First-principles data

(001) Ti5MnIr6 surface (P2/m, No. 10), 13.2 Å thick film by HSE06 (remark: not the ground state; doubtful: it includes the strain energy of another functional's geometry) -> surface energy 2.2 J m⁻²
Y2SbTe (R-3m), (11-20) surface, 4.3 Å film by PBEsol -> surface energy 0.9 J m⁻²
(010) InAlPAs surface (Cm, No. 8), 10.2 Å thick film by PBEsol -> surface energy 0.7 J m⁻²
(101) YCu4Zn2 surface (I4/mmm, No. 139), 3.9 Å thick film by PBEsol -> surface energy 1.6 J m⁻²
AlCu (P21/m), (010) surface, 11.9 Å film by HSE12 (remark: doubtful: it includes the strain energy of another functional's geometry) -> surface energy 1.3 J m⁻²
(001) Hf2Ti2N3 surface (C2/m, No. 12), 10.1 Å thick film by r²SCAN+rVV10+SOC -> surface energy 2.4 J m⁻²
(11-20) TaW2MoP4 surface (P-6m2, No. 187), 4.8 Å thick film by r²SCAN+SOC (remark: doubtful: it includes the strain energy of another functional's geometry) -> surface energy 2.3 J m⁻²
(100) PbB2Se4 surface (I422, No. 97), 7.4 Å thick film by r2SCAN -> surface energy 0.2 J m⁻²